Computed values

Sc4NS (space group C2/m), Br substituting for S, 1 in 6 by r2SCAN+SOC (remark: doubtful: it includes the strain energy of another functional's geometry) -> substitution energy 2.61 eV
beta-CuCNS (space group P63mc), In(Cu), 1 out of 18 by GAM (remark: doubtful: it includes the strain energy of another functional's geometry) -> substitution energy 0.45 eV
double perovskite Ca2OsInO6, Ga(In), 1 out of 4 by PBEsol (remark: not the ground state) -> substitution energy -0.55 eV
hafnium iron telluride Hf6FeTe2 (space group P31m), Cl(Te), 1 out of 6 by LDA (remark: doubtful: it includes the strain energy of another functional's geometry) -> substitution energy 0.69 eV